Calculated properties

a (010)-oriented TiSi3C4 surface [Cm] (4.7 Å film) was studied in DFT-PBEsol, where its surface energy per unit area equals 2.44 J m⁻².